Computed values

With r²SCAN, we obtain for tetragonal Ga2Mo5Ti (P-4m2, no. 115) an imaginary part of the interband dielectric function at 0.5 eV of 107, an imaginary part of the interband dielectric function at 0.75 eV of 66, an imaginary part of the interband dielectric function at 1 eV of 52, an imaginary part of the interband dielectric function at 1.25 eV of 41, an imaginary part of the interband dielectric function at 1.5 eV of 37 and an imaginary part of the interband dielectric function at 2 eV of 29.
Calculations on La2ScMg5 (I4/mmm) with r²SCAN yield an imaginary part of the interband dielectric function at 0.5 eV of 64, an imaginary part of the interband dielectric function at 0.75 eV of 48, an imaginary part of the interband dielectric function at 1 eV of 43, an imaginary part of the interband dielectric function at 1.25 eV of 34, an imaginary part of the interband dielectric function at 1.5 eV of 26 and an imaginary part of the interband dielectric function at 2 eV of 19.
Calculations on monoclinic ordered Au2In0.5Al0.5 (C2/m, no. 12) with r²SCAN yield an imaginary part of the interband dielectric function at 3 eV of 11 and an imaginary part of the interband dielectric function at 5 eV of 4.5.
Calculations on tetragonal Al4CaY5 (P4/mmm, no. 123) with r²SCAN yield an imaginary part of the interband dielectric function at 3 eV of 12 and an imaginary part of the interband dielectric function at 5 eV of 4.0.
With r²SCAN, we obtain for tetragonal AuNb4Ta4 (I4/mmm, no. 139) an imaginary part of the interband dielectric function at 3 eV of 17 and an imaginary part of the interband dielectric function at 5 eV of 16.
Calculations on tetragonal GaPd4Sn3Sr2 (P-4m2, no. 115) with r²SCAN yield an imaginary part of the interband dielectric function at 0.5 eV of 75, an imaginary part of the interband dielectric function at 0.75 eV of 50, an imaginary part of the interband dielectric function at 1 eV of 31, an imaginary part of the interband dielectric function at 1.25 eV of 21, an imaginary part of the interband dielectric function at 1.5 eV of 18 and an imaginary part of the interband dielectric function at 2 eV of 8.2.
Calculations on tetragonal Au12Sr (I4/mmm, no. 139) with r²SCAN yield an imaginary part of the interband dielectric function at 3 eV of 8.4 and an imaginary part of the interband dielectric function at 5 eV of 5.2.
Calculations on tetragonal MgSbZr (I4/mmm, no. 139) with r²SCAN yield an imaginary part of the interband dielectric function at 0.5 eV of 17, an imaginary part of the interband dielectric function at 0.75 eV of 4.5, an imaginary part of the interband dielectric function at 1 eV of 2.9, an imaginary part of the interband dielectric function at 1.25 eV of 5.4, an imaginary part of the interband dielectric function at 1.5 eV of 8.9 and an imaginary part of the interband dielectric function at 2 eV of 6.3.